r2SCAN gives CdCu$_2$S$_3$SiTe in Cm an electron-phonon contribution to the band gap temperature coefficient at room temperature (fixed lattice) of -0.30 meV/K, a fixed-lattice el-ph contribution to ΔE$_g$(ZPR) of -65 meV and a fixed-lattice el-ph ΔE$_g$(300 K) including ZPR of -129 meV.
r2SCAN gives alpha-Ga$_2$O$_3$ in R-3c an electron-phonon contribution to the band gap temperature coefficient at room temperature (fixed lattice) of -0.57 meV/K, a fixed-lattice el-ph contribution to ΔE$_g$(ZPR) of -437 meV and a fixed-lattice el-ph ΔE$_g$(300 K) including ZPR of -518 meV.
r2SCAN gives MgGa2SiN4 in I-42m a temperature coefficient of the band gap at room temperature of -0.50 meV/K, a zero-point motion correction to the bandgap of -354 meV, a total bandgap shift (zero-point + thermal) at room temperature of -428 meV, a thermal shift of the energy gap on going from 0 to 300 K of -74 meV and a directionally averaged high-frequency permittivity of 4.80.
r2SCAN gives wurtzite-derived Mg$_2$N$_3$P a thermal expansion contribution to the band gap temperature coefficient at room temperature of -0.17 meV/K, an implicit (lattice dilation) part of the zero-point bandgap correction of -89 meV and a thermal expansion contribution to the band gap renormalization at room temperature (including zero-point expansion) of -114 meV.
r2SCAN gives Mg$_3$O$_4$Zn in Cm a thermal expansion contribution to the band gap temperature coefficient at room temperature of -0.07 meV/K, an implicit (lattice dilation) part of the zero-point bandgap correction of -34 meV and a thermal expansion contribution to the band gap renormalization at room temperature (including zero-point expansion) of -43 meV.
r2SCAN gives F$_5$OSn$_2$ in C2/m an electron-phonon contribution to the band gap temperature coefficient at room temperature (fixed lattice) of -1.90 meV/K, a fixed-lattice el-ph contribution to ΔE$_g$(ZPR) of -673 meV and a fixed-lattice el-ph ΔE$_g$(300 K) including ZPR of -1046 meV.
r2SCAN predicts that BiO$_2$ in C2/c has an electron-phonon contribution to the band gap temperature coefficient at room temperature (fixed lattice) of -0.65 meV/K, a fixed-lattice el-ph contribution to ΔE$_g$(ZPR) of -354 meV and a fixed-lattice el-ph ΔE$_g$(300 K) including ZPR of -471 meV.
r2SCAN gives BFN$_2$Sr$_2$ in Pnma an electron-phonon contribution to the band gap temperature coefficient at room temperature (fixed lattice) of -0.83 meV/K, a fixed-lattice el-ph contribution to ΔE$_g$(ZPR) of -377 meV and a fixed-lattice el-ph ΔE$_g$(300 K) including ZPR of -516 meV.